compound & case & theory & remark & result \\
\hline
gaseous RuH2(CO)3⁻ & doublet, anion of: tricarbonyldihydridoruthenium & ωB97X-D3(BJ) & - & shortest central atom–ligand distance d(Ru–H) 1.594 Å; maximum Ru–H distance (central atom to ligand) 1.670 Å; shortest central atom–ligand distance d(Ru–C) 1.898 Å; maximum Ru–C distance (central atom to ligand) 1.908 Å; smallest C–Ru–C valence angle 98 degrees; maximum bond angle θ(C-Ru-C) 163 degrees \\
Ru(0001) under a methylated silica monolayer that faces it with 4 hydroxyl groups per Si8O12 cell & a model of a low-k dielectric & r2SCAN+rVV10 & an idealized interface & Ru-H distance of closest approach 2.42 Å; Ru-O distance of closest approach 2.24 Å; Ru-Si distance of closest approach 3.62 Å; work function including the monolayer's own dipole 3.26 eV; Bader charge of the monolayer per cell -0.20 e \\
gaseous RuH4⁻ & doublet, anion of: ruthenium tetrahydride & ωB97X-D3(BJ) & - & shortest central atom–ligand distance d(Ru–H) 1.573 Å; maximum Ru–H distance (central atom to ligand) 1.732 Å; smallest H–Ru–H valence angle 82 degrees; maximum bond angle θ(H-Ru-H) 135 degrees \\